* Σ59 (7-13)[11-2] symmetric tilt grain boundary in rock-salt HfN: DFT-r2SCAN (remark: not checked against measurements) work of separation from the relaxed surface energies of the pristine crystal 2.49 J/m^2, perfect-crystal cleavage energy for the planes of the boundary 4.47 J/m^2
* Σ37 (750)[001] symmetric tilt grain boundary in bcc Ta: DFT-r2SCAN (remark: not checked against measurements) work of separation from the relaxed surface energies of the pristine crystal 4.23 J/m^2, perfect-crystal cleavage energy for the planes of the boundary 5.35 J/m^2
* Σ9 (221) twin boundary in B20 CoSi: DFT-r2SCAN (remark: not checked against measurements; r2SCAN probably overstates its magnetism) work of separation from the relaxed surface energies of the pristine crystal 3.36 J/m^2
* the (221)[1-10] symmetric tilt grain boundary in rutile SnO2: DFT-r2SCAN (remark: not checked against measurements) work of separation from the relaxed surface energies of the pristine crystal 1.97 J/m^2, perfect-crystal cleavage energy for the planes of the boundary 3.65 J/m^2
* [1-210] symmetric tilt grain boundary with (10-15) boundary plane in hcp Re: DFT-r2SCAN (remark: not checked against measurements; may depend on the cell's size) work of separation from the relaxed surface energies of the pristine crystal 5.17 J/m^2
* [1-210] symmetric tilt grain boundary with (10-15) boundary plane in hcp Hf: DFT-r2SCAN (remark: not checked against measurements; may depend on the cell's size) work of separation from the relaxed surface energies of the pristine crystal 3.08 J/m^2
* Σ35 (513)[11-2] symmetric tilt grain boundary in diamond-cubic Ge: DFT-r2SCAN (remark: not checked against measurements) work of separation from the relaxed surface energies of the pristine crystal 2.05 J/m^2, perfect-crystal cleavage energy for the planes of the boundary 2.44 J/m^2
* Σ3 [1-10] (77-2)/(1 1 10) asymmetrical tilt grain boundary in bcc tungsten: DFT-r2SCAN (remark: not checked against measurements) work of separation from the relaxed surface energies of the pristine crystal 6.03 J/m^2, perfect-crystal cleavage energy for the planes of the boundary 8.00 J/m^2